Simulation summary

Task: estimate the r²SCAN result for a Zn atom (bonded to 4 O; 3.51 Å from the defect) at interstitial H (charge -1; as H on metal; nearest metals Zn at 1.7 Å, In at 1.9 Å, Ga at 2.9 Å, In at 3.1 Å and Ga at 3.5 Å) in a-InGaZnO₄ obtained at a quenching rate of 270 K ps⁻¹ (remark: not checked against measurements; a learned potential made the glass; usually not the lowest form at this charge; includes a lasting rearrangement of the glass; without the cell's charged background, about 0.2 eV higher per unit of positive charge; with the core hole its sign may differ).
Answer: ΔE_B(Zn 1s, initial state) with respect to the pristine-film Zn average -0.41 eV and Zn 1s binding energy shift in the initial-state approximation, relative to the same atom without the defect -0.01 eV

Q: What does HSE06 give for a Mn–vacancy defect pair (Mn_Ga–V_Ga) in GaN (gallium nitride) (net magnetization 4 μB (q = +1), 5 μB (q = 0)) (remark: the spin is unsure; a lower electronic state was found; such values missed their lab check)?
A: The E(q = +1, R_eq of q = 0) − E(q = +1, R_eq of q = +1) is 0.66 eV, the electron–phonon coupling strength (Huang–Rhys factor) in charge state +1, from the geometry of charge state 0 is 11, the 1D effective phonon energy ħΩ, charge +1, +1/0 CCD is 54 meV, the E(q = 0, R_eq of q = +1) − E(q = 0, R_eq of q = 0) is 0.78 eV, the electron–phonon coupling strength (Huang–Rhys factor) in charge state 0, from the geometry of charge state +1 is 14 and the 1D effective phonon energy ħΩ, charge 0, +1/0 CCD is 53 meV.

Q: What does RPBE give for the Ta-terminated rock-salt TaN(111) / L12 Al3Sc(111) junction (bottom-up sequence, lattice matching 13:4 (surface cells), largest strain 1.6%, in-plane rotation of close-packed rows 14° per successive crystal) (remark: the same calculation in r2SCAN missed its lab check; an idealized interface)?
A: The work of adhesion W_ad of the TaN (lower)/Al₃Sc (upper) interface is 3.03 J/m2.

Task: estimate the optB88-vdW//rev-vdW-DF2 result for Al(CH3)3 adsorbed on Al/Ir-terminated IrAl(110) (remark: the same calculation in rev-vdW-DF2 missed its lab check; a bond is so stretched that an adsorbate may be little more than its pieces; some starts fell apart, so it may be short-lived).
Answer: E_ads (negative if bound) -1.77 eV and E_f [reference phases: Al(s), CH₄(g), H₂(g)] 0.06 eV

Q: What does r2SCAN-D4/SMD//B3LYP-D4 give for aqueous-phase Si–H scission by H₂F₃⁻ in the SiH(SiH₃)₂-H cluster model of Si (1 M etchant, 3 more waters treated explicitly, associative channel) (remark: this method missed its lab check)?
A: The G(reactant complex) − G(separated reactants) at 25 °C is 28.6 kJ mol⁻¹, the Gibbs energy change at 25 °C on going from the separated reactants to transition state 1 (Si-F formation accompanied by 2 H transfers) is 65.3 kJ mol⁻¹, the ΔG(INT) vs. separated reactants (adduct, 25 °C) is 62.4 kJ mol⁻¹, the free-energy change at 25 °C on going from the separated reactants to the second transition state (in which Si–H breaks and 2 H transfers occur) is 64.1 kJ mol⁻¹ and the Gibbs free energy of the product complex relative to the separated reactants at 25 °C is -36.0 kJ mol⁻¹.

Task: estimate the ωB97M-V//ωB97X-D3(BJ) result for the gas-phase dissociative ionization e⁻ + GaMe(OMe) → Ga(OMe) + CH3⁺ + 2 e⁻ (remark: not checked against measurements).
Answer: 0 K thermochemical limit for the reaction 10.58 eV

Q: What does transition-state theory on optB88-vdW//r2SCAN+rVV10 give for MoO2Cl2 adsorbed on a full inhibitor layer of acetylacetone (enol) (bound by Hacac → C5H7O2* + ½ H2; 3.4 per nm²), less one molecule per cell, on bare TiN(100) surface (1.78 nm² of surface per supercell) (remark: not checked against measurements; it binds more strongly between the inhibitors; the adsorbed precursor is ionized, so this holds only at about one per cell; with estimated vibrations)?
A: The Arrhenius activation energy of molecular desorption at 400 °C is 0.92 eV, the log10 of the molecular desorption rate constant in s⁻¹ at 250 °C is 7.5, the log10 of the molecular desorption rate constant in s⁻¹ at 400 °C is 9.5 and the log10 of the molecular desorption rate constant in s⁻¹ at 550 °C is 10.7.

Q: What does ωB97M-V//ωB97X-D3(BJ) give for dissociative electron ionisation of an isolated C₂F₅I molecule into CF₂ICF₂⁺, atomic fluorine and 2 outgoing electrons (parent molecule: pentafluoroiodoethane)?
A: The 0 K thermochemical limit for the reaction is 13.72 eV.

Q: What does HSE06 on r2SCAN geometries give for an O atom (neighbours Ga at 1.81 Å (which has 4 O), In at 2.18 Å (7 O), In at 2.21 Å (6 O), In at 2.63 Å (5 O); 2.59 Å from the defect) at interstitial H (charge -1; as H on metal; nearest metals In at 1.9 Å, In at 2.0 Å, Ga at 2.8 Å, Ga at 3.0 Å and In at 3.1 Å) in amorphous oxide with a metal composition of In:Ga:Zn = 10:1:1 (remark: such values missed their lab check; a learned potential made the glass; usually not the lowest form at this charge)?
A: The ¹⁷O quadrupolar coupling constant C_Q is 3.69 MHz and the EFG asymmetry parameter η is 0.44.

Q: What does RPBE give for diffusion of the Si vacancy along the Σ5 (310)[001] symmetric tilt grain boundary in fluorite NiSi2 (remark: not checked against measurements)?
A: The ΔE_seg (reference: same defect in bulk NiSi₂, negative = segregation favored) is 0.17 eV.

Q: What does r²SCAN give for W-doped Σ5 (310)[001] symmetric tilt grain boundary in fcc Rh (substitutional at Rh site, 4.38 solute atoms/nm²)?
A: The shortest W–Rh interatomic distance is 2.62 Å, the QTAIM (Bader) atomic charge of the W solute is 1.21 e and the dilation normal to the GB plane relative to the clean GB is 0.04 Å.

Task: estimate the r²SCAN result for wurtzite AlN with Si on 6.25% of the cation sites and compensating vacancies on 2.08% of the cation sites ((0001) film at +1% biaxial strain, one quasi-random Al44Si3N48 cell, single domain) (remark: the same calculation in r2SCAN+rVV10 missed its lab check).
Answer: piezoelectric modulus d33,f of a laterally clamped film along the surface normal 4.77 pm/V

Task: estimate the rev-vdW-DF2 result for CNH₂(ads) on TaSi₂(101̄2) with Si termination (remark: the surface itself rearranges).
Answer: minimum adsorbate–surface C–Si distance 1.85 Å, minimum adsorbate–surface C–Ta distance 2.17 Å, minimum adsorbate–surface N–Ta distance 2.33 Å, adsorbate C–N bond length 1.41 Å and adsorbate N–H bond length 1.02 Å

Q: What does PBEsol ΔSCF on r2SCAN+rVV10 geometries give for a surface F atom (bonded to Si, and to Hf of the adsorbate; level with the adsorbate-free surface's top heavy atom; one of 2 alike) beside reacted HfCl4 (split into Cl3FHf (with F from the slab, on F) and Cl (on Si)) on silicon (100) surface in the 2×1 reconstruction with one fluorine atom bonded to each dimer atom (areal coverage of 0.85 per square nanometer) (remark: its lab check passed, but had no case like this; other products may be lower)?
A: The fluorine 1s ionisation energy referred to the adsorbate-free surface's vacuum level after calibration against a single measured line is 691.98 eV.

Task: estimate the HSE06 result for interstitial Al in MgO (space group Fm-3m).
Answer: minimum Al–O interatomic distance in charge state +3 1.72 Å, minimum Al–O interatomic distance in charge state +2 1.75 Å and minimum Al–O interatomic distance in charge state +1 1.80 Å

Q: What does PBEsol on r2SCAN+rVV10 geometries give for Al_Hf–V_O complex at the 180° (100) domain wall in orthorhombic Pca2_1 Hf₀.₅Zr₀.₅O₂ (tetragonal pattern: kept, polar layers: in register, cation order: alternating planes along c, defect charge: +1, positions in nonpolar parent cell: (0, 0, 0) and (0.25, -0.25, -0.25), O site coordination: 3, wall area per defect: 51 Å²) (remark: not checked against measurements; the wall slides freely from some places; the fixed cell favours places midway through a step; the wall is held partway through a step, so it depends on the defects' spacing; uncorrected for its images' field, which can attract the wall)?
A: The trapping energy of the defect at the domain wall, positive if attractive is 0.401 eV.